{"formula": "lanthanum lutetium oxide", "sg": "No. 194", "xc": "PBEsol", "volume [Å³/atom]": 15.8}
{"formula": "Mn5Fe", "sg": "No. 189", "case": "+1.12% shear strain between [11-20] and [1-100]", "xc": "MEAM (force field)", "lowest optical phonon frequency at Γ (imaginary shown as negative) [cm⁻¹]": 113.9}
{"formula": "ScPt2Al3", "sg": "No. 191", "case": "on the lattice of YPt2Al3", "xc": "PBEsol", "mean density of states in a window of roughly ±0.2 eV centred on E_F [states/eV per atom]": 0.456, "direction-averaged Drude plasma frequency [eV]": 4.839, "Drude ħω_p (ab-plane component) [eV]": 4.449, "c-axis Drude plasma frequency [eV]": 5.539, "orientationally averaged ρλ figure of merit [10⁻¹⁶ Ω m²]": 13.75, "ρλ perpendicular to the c-axis [10⁻¹⁶ Ω m²]": 13.76}
{"formula": "As5P3", "sg": "No. 156", "case": "+3% uniaxial strain along [11-20], other dimensions held", "xc": "N12", "mean density of states in a window of roughly ±0.2 eV centred on E_F [states/eV per atom]": 0.125}
{"formula": "ScZrCuZn", "sg": "No. 99", "case": "on the lattice of ScZrAuZn", "xc": "r²SCAN+D3(BJ)", "mean density of states in a window of roughly ±0.2 eV centred on E_F [states/eV per atom]": 1.146, "Fermi-surface average of v_F [10⁵ m/s]": 2.035}
{"formula": "Al6P2AsSb3", "sg": "No. 156", "xc": "r²SCAN0", "calculated energy gap [eV]": 1.82}
{"formula": "LaRhSi3", "sg": "No. 107", "xc": "r²SCAN", "volume [Å³/atom]": 18.0}
{"formula": "chalcopyrite In0.5Ga0.5P", "xc": "HSE06", "remark": "doubtful: it includes the strain energy of another functional's geometry", "relative energy E_rel (reference: P-4m2 structure) [meV atom⁻¹]": -15.01}